Computed values

Cu2WTe4 in I-43m by DFT (r2SCAN) → magnetization M 0.00 μ_B/atom